Computed values

- CsCl-type ZrZn(100) surface: RPBE energy of chlorine adsorption with the revised Perdew–Burke–Ernzerhof (RPBE) functional -2.75 eV, E$_{ads}$ of OH (RPBE) -2.17 eV, ΔE_Cl* − ΔE_OH* from RPBE -0.58 eV